Computed values

When Ca3Ta3WN7Cl in Cm (middle pair) is calculated with r²SCAN, the shortest distance between the two Cl atoms is 3.707 Å. When Hf2Pd2Te7Cl in Cm (far pair) is calculated with r²SCAN+rVV10, the shortest distance between the two Cl atoms is 7.285 Å. We ran r²SCAN on Ag4Hg2Sn2S5ClSe2 in P1 (close pair) and found that its shortest distance between the two Cl atoms is 5.372 Å.